{"compound": "Ba2Sb2Zn", "space_group": "Ibam", "system": "antisite zinc on the antimony sublattice (Zn_{Sb})", "method": "DD-RSH-CAM", "(+2/+1) CTL above the VBM [eV]": 0.16, "(+2/+1) CTL below the CBM [eV]": 0.70, "(+1/0) CTL above the VBM [eV]": 0.61, "(+1/0) CTL below the CBM [eV]": 0.26, "(0/-1) CTL above the VBM [eV]": 0.75, "(0/-1) CTL below the CBM [eV]": 0.12}
{"compound": "O6Si2Ti", "space_group": "C2/c", "system": "substitutional niobium on the titanium site (Nb_{Ti}), optimal growth conditions for forming the defect", "method": "r2SCAN with HSE06 band edges", "formation energy E_f of the defect with charge +1 for a Fermi level at the top of the valence band [eV]": -3.48, "formation energy E_f of the defect with charge 0 for a Fermi level at the top of the valence band [eV]": 0.91}
{"compound": "KNaS", "space_group": "Pnma", "system": "potassium self-interstitial (K_{i}), optimal growth conditions for forming the defect", "method": "r2SCAN with HSE06 band edges", "formation energy E_f of the defect with charge +1 for a Fermi level at the top of the valence band [eV]": -0.94}
{"compound": "Au2CaPt", "space_group": "P4/mmm", "method": "r²SCAN", "main component V_zz of the EFG tensor at Pt [×10²¹ V/m²]": -8.29, "electric field gradient asymmetry η at the platinum nucleus": 0.00, "main component V_zz of the EFG tensor at Au [×10²¹ V/m²]": 17.1, "electric field gradient asymmetry η at the gold nucleus": 0.88, "magnitude of C_Q(Au) [MHz]": 226, "highest ν_NQR(Au) [MHz]": 127}
{"compound": "La4O12Zr3", "space_group": "P1", "system": "lanthanum vacancy defect (Vac_{La}), 1a (0.1, 0.27, 0.57)", "method": "HSE06", "remark": "further charges may be stable", "(+3/+2) CTL above the VBM [eV]": 0.98}
{"compound": "K2AuBr7", "space_group": "I4/mmm", "system": "197Au Mössbauer spectrum", "method": "r2SCAN+rVV10", "Au quadrupole splitting [mm/s]": 0.58, "main component V_zz of the EFG tensor at Au [×10²¹ V/m²]": 5.47, "electric field gradient asymmetry η at the gold nucleus": 0.00}
{"compound": "AsIn2P", "space_group": "P-4m2", "system": "arsenic self-interstitial (As_{i})", "method": "HSE06", "(+1/0) CTL above the VBM [eV]": 0.81, "(+1/0) CTL below the CBM [eV]": 0.07}
{"compound": "AuBa2Sn3", "space_group": "Fmmm", "method": "r²SCAN", "main component V_zz of the EFG tensor at Au [×10²¹ V/m²]": 25.0, "electric field gradient asymmetry η at the gold nucleus": 0.02, "magnitude of C_Q(Au) [MHz]": 331, "highest ν_NQR(Au) [MHz]": 166}
{"compound": "Mg3Au2", "space_group": "I4/mmm", "system": "197Au Mössbauer spectrum", "method": "r²SCAN", "Au quadrupole splitting [mm/s]": -0.63, "main component V_zz of the EFG tensor at Au [×10²¹ V/m²]": -5.96, "electric field gradient asymmetry η at the gold nucleus": 0.00}
{"compound": "BaLa2O5Pt", "space_group": "P4/mbm", "system": "substitutional gadolinium on the lanthanum site (Gd_{La}), optimal growth conditions for forming the defect", "method": "r2SCAN with HSE06 band edges", "remark": "further charges may be stable", "formation energy with the Fermi level at midgap [eV]": 0.18}
{"compound": "AuLa2Pt3Si4", "space_group": "P-4m2", "method": "r²SCAN", "main component V_zz of the EFG tensor at Au [×10²¹ V/m²]": -9.31, "electric field gradient asymmetry η at the gold nucleus": 0.00}
{"compound": "lithium strontium orthosilicate", "space_group": "P3121", "system": "p-type carriers", "method": "HSE06 + SOC", "remark": "The holes are so heavy that they may hop rather than move in bands, which the calculation assumes", "Seebeck coefficient (1e+18 cm⁻³ doping, 600 K) [μV K⁻¹]": 829, "Seebeck coefficient (1e+19 cm⁻³ doping, 600 K) [μV K⁻¹]": 631, "Seebeck coefficient (1e+20 cm⁻³ doping, 600 K) [μV K⁻¹]": 433, "Seebeck coefficient (1e+21 cm⁻³ doping, 600 K) [μV K⁻¹]": 240}
{"compound": "CrPt5Sb", "space_group": "P4/mmm", "method": "r2SCAN + SOC", "orbital moment of Cr for c-axis magnetisation [μB]": 0.146, "orbital moment of Sb for c-axis magnetisation [μB]": -0.003, "m_orb(Cr) for M ∥ a [μB]": 0.110, "m_orb(Sb) for M ∥ a [μB]": 0.001}
{"compound": "AsN2H6", "space_group": "P-1", "method": "r2SCAN+rVV10 shifted to the HSE06 gap", "direct-transition absorption coefficient α(589 nm) [per μm]": 4.8}
{"compound": "BaGeO6Te", "space_group": "P312", "system": "substitutional samarium on the barium site (Sm_{Ba}), optimal growth conditions for forming the defect", "method": "r2SCAN with HSE06 band edges", "formation energy with the Fermi level at midgap [eV]": 0.70}
{"compound": "LaAgAu", "space_group": "Pmma", "method": "r²SCAN", "main component V_zz of the EFG tensor at Au [×10²¹ V/m²]": 33.7, "electric field gradient asymmetry η at the gold nucleus": 0.04, "magnitude of C_Q(Au) [MHz]": 445, "highest ν_NQR(Au) [MHz]": 223}
{"compound": "a-Si0.16As0.05Te0.56Se0.23", "method": "r2SCAN with HSE06's shift", "remark": "a learned potential made the glass; this method failed a lab check: Tauc gap, between like materials", "theoretical E_g (Tauc) [eV]": 0.931}
{"compound": "Ta2Co2Zn", "space_group": "P4/mbm", "method": "r²SCAN", "remark": "The state that began with all its spins parallel has moments of quite other sizes, and lies 27 meV per spin above this order in r2SCAN, which is far less than in the model. So its spins don't follow the model, and none of these values can be relied on", "average cobalt spin moment with its induced spin polarisation included [μB]": 0.42}
{"compound": "C20H22F6S2Sb", "space_group": "P-1", "method": "r2SCAN+rVV10", "formation energy [eV atom⁻¹]": -0.41}
{"compound": "tetragonal Si3Ge(110) [diamond structure (100)] covered by tetragonal ZnGeAs2(100), coincidence cell 3", "method": "r2SCAN+rVV10 with HSE06 band edges", "remark": "not checked against measurements", "VBO (ZnGeAs2 − Si3Ge) [eV]": 0.34, "CBO (ZnGeAs2 − Si3Ge) [eV]": 0.54}
{"compound": "tetragonal Sn(100)/tetragonal NbAs(001) stack", "method": "r2SCAN+rVV10", "remark": "the work of separation and contact potential missed their lab checks", "W_sep [J/m²]": 1.16, "contact potential [eV]": -0.38}
{"compound": "GeIrMnRu", "space_group": "F-43m", "method": "r2SCAN + SOC", "Mn orbital moment for magnetization along [1 −1 1] [μB]": 0.045, "Mn orbital moment for magnetization along [110] [μB]": 0.048, "Ru orbital moment for magnetization along [110] [μB]": -0.014}
{"compound": "AgPSe", "space_group": "Pnma", "method": "r2SCAN + SOC", "remark": "The undoped crystal's own electrons and holes change the coefficient by 10 μV/K or more up to 10²⁰ per cm³ at 300 K, up to 10²⁰ at 600 K and up to 10²¹ at 900 K, and the second set's often at heavier doping and lower temperature too. Those values, of which some even have their sign reversed, hang on the overlap, and on giving electrons and holes the same relaxation time. r2SCAN can close a real gap", "intrinsic Seebeck coefficient at room temperature with DOS scattering [μV K⁻¹]": 2}
{"compound": "luzonite-type As4GaIn3", "space_group": "P-43m", "system": "arsenic vacancy defect (Vac_{As})", "method": "HSE06", "(+1/0) CTL above the VBM [eV]": 0.58, "(+1/0) CTL below the CBM [eV]": 0.00}